HSE06 ΔSCF on r2SCAN+rVV10 geometries predicts that a C atom (bonded to H and 2 C; one of 5 alike) of intact adsorbed aniline on amorphous HfO$_2$ with a surface fluorine density of 6.7 nm⁻² (surface concentration Γ = 0.84 nm⁻²) (remark: not checked against measurements; one small patch, and a learned potential made the glass; the surface is metastable, as it has a lower form) has a core-level C 1s binding-energy shift relative to C bonded to H and 2 C in gaseous aniline, a mean over 5 such atoms of 0.85 eV.
r2SCAN+rVV10 predicts that a single Zr adatom on the Al(110) surface (remark: this method missed its lab check on barriers; the adatom is metastable, as it's lower once it enters or rearranges the surface) has an E$_d$ (hopping, second easiest direction) of 2.260 eV and an E$_a$ (exchange mechanism, adatom with surface atom) of 0.200 eV.
PBEsol on HSE06 geometries gives the $\mathrm{Ca_{Al}}$ defect in wurtzite AlN (charge +1, spin 1, about Cs symmetry, nucleus: Ca with 5 N at 2.16 to 2.85 Å, part of the defect, 2.23 Å from the atom with the most spin) a ∫(ρ↑ − ρ↓) dV over the atom's Voronoi cell of 0.090 electrons.
RPBE on rescaled rev-vdW-DF2 geometries gives outward P diffusion at Al$_3$Ta(110) (Al-terminated) (phosphorus at 1.4 atoms/nm², subsurface-to-surface, from the lowest-energy site 2.15–5 Å deep to the lowest-energy surface site) (remark: not checked against measurements; metastable, as a structure with a displaced host atom lies over 1 eV lower; the saddle leads to a state with a displaced host atom; not the effective barrier, as the route passes a lower minimum that would trap the atom) an energy of the saddle point relative to the starting site, without zero-point energy of 0.32 eV.
binary-encounter-Bethe (BEB) theory on G0W0 levels//ωB97X-D3(BJ) gives gaseous WF3 (name: tungsten trifluoride) (remark: not checked against measurements; a ground state's spin is unsure) a total electron ionization cross section at 10 eV of 0.105 Å², a total electron ionization cross section at 12 eV of 0.456 Å², a total electron ionization cross section at 15 eV of 0.933 Å², a total electron ionization cross section at 20 eV of 2.43 Å², a total electron ionization cross section at 30 eV of 4.92 Å² and a total electron ionization cross section at 50 eV of 7.28 Å².
rev-vdW-DF2 predicts that the band of the N-H stretch of hydrogen-bonded NH2 bonded to Hf and Si (the higher in wavenumber of 2 such; one mode per cell) at the reacting site before the step N-H* + N-Hf(NH2)3* → (N)2Hf(NH2)2* + NH3 (earlier: HfCl4 binds at N-H and loses Cl as HCl, then NH3 replaces the grafted group's Cl with NH2, releasing HCl (three times)) on (0001) face of beta-Si$_3$N$_4$ carrying 6.0 NH$_2$ sites and 6.0 NH sites per nm² (cell covering 1.5 square nanometres) has an average interatomic distance in the bonds that stretch of 1.033 Å.
r2SCAN predicts that MgZnO$_2$ in space group Pmc2₁ with 3.12% Ge substitution on the Zn sublattice, 6.6×10²⁰ cm⁻³ (ordered alloy, periodic array of neutral dopants, at the undoped r2SCAN lattice, site symmetry m) (remark: not checked against measurements; another form is close in energy, and other methods may prefer it) has a strain along the a lattice vector with the cell unconstrained of -0.054 %, a linear strain along b after variable-cell relaxation of 0.019 %, a relative change in lattice parameter c on relaxing the cell of 0.421 %, a Δa/a per unit doping concentration of 1.95 Å^3 and a theoretical bandgap shift caused solely by the dopants' lattice strain of -0.019 eV.
r2SCAN ΔSCF predicts that the $\mathrm{Y_{La}}$–$\mathrm{V_{O}}$ center in hexagonal La$_2$O$_3$ (space group P-3m1) (charge -2, on the O site with 6 La at 2.73 Å, atom: O with 1 Y at 2.35 Å and 3 La at 2.36 to 2.50 Å, 2.3 Å from the defect) (remark: such values missed their lab check) has an O 1s initial-state CLS vs. the equivalent site in defect-free bulk of -0.24 eV.
r2SCAN predicts that an O atom (bonded to 2 In and 1 Ga; 2.64 Å from the defect) at an O vacancy holding two H (charge +2; as one H on metal and a hydroxyl; the missing O was bonded to 3 In and 1 Ga; nearest metals Ga at 2.0 Å, In at 2.1 Å, In at 2.2 Å, In at 2.4 Å and In at 3.6 Å) in amorphous In-Ga oxide (In:Ga = 3:1) (remark: such values missed their lab check; a learned potential made the glass) has a C_Q (e²qQ/h) of ¹⁷O of 5.24 MHz and an electric field gradient asymmetry parameter of 0.83.
RPBE predicts that bulk diffusion of Fe in Cu (remark: the same calculation in r2SCAN missed its lab check) has an activation energy of diffusion, E$_a$, with any defect formation energy included of 1.76 eV.
optB88-vdW//rev-vdW-DF2 predicts that the reaction Ru(Me-amd)2(CO)2* → Ru(Me-amd)2(CO)* + CO* on Ru(10-15) precovered with 11.8 H per nm² (1.69 nm² cell, Me-amd: N,N'-dimethylacetamidinate) (remark: the same calculation in rev-vdW-DF2 missed its lab check on clean surfaces' barriers; an adsorbed state may be short-lived; DFT didn't follow the whole path) has an activation barrier relative to the adsorbed reactant of 0.45 eV.
HSE06 predicts that the $\mathrm{C_{O}}$–$\mathrm{N_{O}}$ center in monoclinic ZrO$_2$ (charge +2, spin 1/2, on the O site with 3 Zr at a mean 2.09 Å and the O site with 3 Zr at a mean 2.09 Å, about C1 symmetry, nucleus: Zr with 5 O at 2.06 to 2.18 Å, 1 N at 2.28 Å and 1 C at 2.29 Å, 2.29 Å from the atom with the most spin) has a ∫(ρ↑ − ρ↓) dV over the atom's Voronoi cell of 0.177 electrons, a N$_s$↑ − N$_s$↓ in the atom's PAW sphere of 0.013 electrons, a p contribution to the site's PAW-sphere spin magnetisation of 0.008 electrons, a N$_d$↑ − N$_d$↓ in the atom's PAW sphere of 0.118 electrons and an atomic f spin population ρ$_f$ (PAW sphere) of 0.002 electrons.
ωB97M-V//ωB97X-D3(BJ) gives the gas-phase dissociation Co(MeCp)(C4H6)⁻ (rearranged) → Co(MeCp)⁻ + 1,3-C4H6 (ligand: butadiene) (remark: not checked against measurements; the double hybrid and the other functionals disagree; a ground state's spin is unsure) a dissociation energy at 0 K of 1.85 eV.
r2SCAN ΔSCF on r2SCAN+rVV10 geometries gives a surface Ta atom (bonded to 3 N, and to Cl of the adsorbate; level with the adsorbate-free surface's top heavy atom; one of 6 alike) beside reacted MoCl5 (split into Cl2Mo (on Ta) and 3 × Cl (on Ta)) on bare θ-TaN(0001), ending in Ta (surface concentration Γ = 1.12 nm⁻²) (remark: its lab check passed, but had no case like this; the surface is metastable, as it has a lower form; other products may be lower) a ΔE$_B$(Ta 4f7/2) relative to the substrate line of -0.59 eV, a ΔBE_initial(Ta 4f7/2) vs. substrate peak of -0.20 eV and a final-state (screening) contribution to the Ta 4f7/2 binding energy shift from the substrate line of -0.39 eV.
r2SCAN gives gold substituting for silicon with added hydrogen close to the interface between Si$_4$O$_5$N$_2$ and Si(001) (3.4 Å from interface 1 on the Si side) (remark: one site in one model; one charge is only metastable; not checked against measurements) a thermodynamic charge-state transition energy (+1/0) from the top of the silicon valence band of -0.09 eV and a thermodynamic charge-state transition energy (-1/-2) from the top of the silicon valence band of 0.99 eV.
optB88-vdW//rev-vdW-DF2 predicts that the H-elimination step cyclo[CH$_2$CH$_2$CH$_2$CH$_2$CH$_2$CH$_2$]* → cyclo[CH$_2$CH$_2$CH$_2$CH$_2$CH$_2$CH]* + H* on an Rh(100) slab (remark: not checked against measurements) has a ΔE$_{rxn}$ (species adsorbed separately) of 0.04 eV.
r2SCAN gives the recoil ejection of O from the surface of fluorinated rutile SnO2(110), with 4.7 terminal F and 4.7 bridging F per nm² (O knocked outward at 0° to the surface normal, starting 2.02 Å below the highest atom, 3 O-Sn bonds to the substrate, 1.29 nm² supercell at 0 K) a ⟨d(O-Sn)⟩ to the surface before the kick of 2.07 Å, a net atomic charge from Bader analysis of the O atom about to be kicked of -1.27 e and a mean Bader charge on the bonded Sn neighbors before the kick of 2.61 e.
r2SCAN ΔSCF on r2SCAN+rVV10 geometries predicts that a surface Ga atom (bonded to 5 O; 1.7 Å below the adsorbate-free surface's top heavy atom) beside the adsorbed product of the step Hf(NMe2)4 → Hf(NMe2)3* + NMe2* on bare β-Ga2O3(010) (coverage 0.73 per nm²) (remark: its lab check passed, but had no case like this; the surface is metastable, as it has a lower form; its calibration, in a metal, may not carry over; the product may have lower forms) has a binding energy E$_b$ of the gallium 2p3/2 level with respect to the vacuum level of the surface without adsorbates (calibrated to one measured line) of 1123.70 eV.
r2SCAN+rVV10 gives the etch step (*Ge)GeBr3 + HBr(g) → *GeH + GeBr4(g) (HBr breaking the last Ge-Ge back bond; once the site has reacted with 2 HBr) on Br-terminated Ge(100)-(2×1) (one Br per dimer atom) (computational cell spanning 1.28 nm² in the surface plane) (remark: includes the strain of a crowded layer; its k-points omit Γ, so the gap may be too wide) a theoretical thin-slab bandgap (before the etch step, surface states included) of 1.36 eV.
r2SCAN gives (Y,V)-codoped HfO$_2$ in the non-polar Pbcn phase, with Y on 6.25% and V on 6.25% of cation sites (fully relaxed Hf$_{28}$Y$_2$V$_2$O$_{64}$ supercell, one special quasi-random structure) (remark: not checked against measurements) a total energy difference with respect to the polar Pca2_1 polymorph of -1.7 meV per formula unit.
r2SCAN+rVV10 predicts that the band of the torsion of OH bonded to Si (mixed with the torsion of OH bonded to Ge; one mode per cell) at the reacting site before the step Ge-O-H* + Hf(NMe2)4 → Ge-O-Hf(NMe2)3* + HNMe2 (earlier: GeCl4 binds at O-H and loses Cl as HCl, then H2O replaces the grafted group's Cl with OH, releasing HCl (three times)) on α-cristobalite SiO$_2$(101) with a single-silanol density of 4.9 nm⁻² (cell covering 1.6 square nanometres) (remark: less sure, as it couples to atoms that were held) has a weight of the assigned motion in the band of 69 %.
r2SCAN+rVV10 predicts that the reaction O-H* + TiCl4 → O-TiCl3* + HCl (first ligand exchange) on hydroxylated MgO(111) (bridging OH coverage 13.1 nm⁻²) (cell cross-section 0.91 nm² parallel to the surface) (remark: not checked against measurements) has an adsorption energy before reaction (negative if bound) of -1.38 eV, an overall reaction energy, from separated reactants to separated products of -1.61 eV, an E$_{rxn}$ with the gaseous product still adsorbed, relative to the separated reactants of -2.07 eV and a desorption energy of the gas-phase product of 0.46 eV.
optB86b-vdW predicts that bilayer MoSSe along the AbA BcB → AbA CaC sliding path (bottom layer S-Mo-Se, top layer Se-Mo-S, read upward) (at 1 GPa vertical pressure, sites listed from the bottom up, capitals for anions) (remark: not checked against measurements) has a lattice parameter fixed to that of the isolated monolayer of 3.225 Å, a change in the electrostatic potential rise from the vacuum below to the vacuum above of 99.7 mV, an out-of-plane 2D switchable polarisation (magnitude of ΔP$_z$/2) of 0.441 pC/m, a monolayer 2D elastic constant C11 of 127.1 N/m and a monolayer 2D elastic constant C12 of 28.4 N/m.
transition-state theory with Eckart tunneling on PBE0-D3(BJ)//ωB97X-D3(BJ) gives the gas-phase reaction Ru(C2H5)Cp(CO)2 + SiCl(OSiH3)3 → RuCpCl(CO)2 + Si(OSiH3)3(CH2CH3) (second reactant: a molecular model of a chloride; surface modeled: silica) (remark: not checked against measurements) a log10 of the high-pressure-limit rate constant (cm³ molecule⁻¹ s⁻¹) at 100 °C of -40.5, a log10 of the high-pressure-limit rate constant (cm³ molecule⁻¹ s⁻¹) at 200 °C of -35.6, a log10 of the high-pressure-limit rate constant (cm³ molecule⁻¹ s⁻¹) at 300 °C of -32.4 and a log10 of the high-pressure-limit rate constant (cm³ molecule⁻¹ s⁻¹) at 400 °C of -30.1.